DFT results

HfTi2ZrO8 (space group P422, tetragonal); MS2; theoretical energy band gap 3.25 eV
LaYTa2O8 (space group C2, monoclinic); DFT (PBEsol); atomic volume 12.8 Å3/atom
Sn3Ge3H2, isolated sheet; DFT (PBEsol); near-Fermi-level density of states (DOS, window half-width ≈ 0.2 eV) 0.050 states/eV per atom
HfTiC2 (space group R-3m, rhombohedral), neutral vacant C site (Va_C), simulation box of 28 atoms; DFT (PBEsol); near-Fermi-level density of states (DOS, window half-width ≈ 0.4 eV) 0.210 states/eV per atom
rutile SnO2 (space group P4_2/mnm, tetragonal), neutral vacant O site (Va_O), Sn-rich limit, 24-atom supercell; PET-MAD-S 1.6+D3(BJ) (machine-learned potential); E_form 2.42 eV
In8Al2P6SbAs3 (space group Pm, monoclinic); PET-MAD-S 1.6 (machine-learned potential); E_f -0.38 eV per atom
GaAlP2 (space group R3m, rhombohedral), (11-20) surface, 3.9 Å thick; PET-OMAD-S (machine-learned potential); specific surface energy 0.79 J m⁻²
HfO2, (100) surface slab, ≈9 Å thick, Hf → Ti substitution at the outermost Hf sites; DFT-LDA; ionisation energy 6.28 eV
AlNbO4 (space group Cmc2_1, orthorhombic); DFT (PBEsol); atomic volume 11.9 Å3/atom
In3AlO6 (space group R3, rhombohedral), Zn replacing Al (Zn_Al), site fraction 1/4; DFT (PBE); a-axis length 5.420 Å; c lattice constant 14.34 Å; average of the 6 shortest interatomic distances from the doping site 2.113 Å; change in cell volume per atom 1.599 %
Fe5CoPt2Ni2 (space group Pmm2, orthorhombic), Cu replacing Fe (Cu_Fe) (next to 4 Co, 4 Fe and 4 Pt), x_Cu = 10%; DFT (PBEsol); a-axis length 2.604 Å; unit cell dimension b 3.537 Å; c lattice constant 12.94 Å; average of the 12 shortest interatomic distances from the doping site 2.575 Å; change in cell volume per atom 0.038 %
MgCdZn2O4 (space group Amm2, orthorhombic), (110) surface, 7.7 Å thick; DFT (PBE); electron affinity (EA) 4.63 eV
CdZnCl4 (space group P2/m); PET-OMat-S+D3(BJ) (machine-learned potential); E_f -1.33 eV per atom
zinc blende InP (space group F-43m, cubic), (110) surface, 8.4 Å thick; PBE+D3 (remark: doubtful: it includes the strain energy of another functional's geometry); specific surface energy 0.74 J m⁻²; vs expt.: surface energy = 0.86 J/m² (single crystal, (110) face, indentation bend fracture)
zinc blende ZnS (space group F-43m, cubic), (110) surface, 7.6 Å thick; PBE0@PBE; theoretical lowest direct bandgap 4.417 eV; vs expt.: bulk ZnS (sphalerite, F-43m): band gap = 3.6 eV
W3SiGe5 (space group Fmm2), (010) surface, 7.1 Å film; r2SCAN meta-GGA; E_vac − E_F 4.42 eV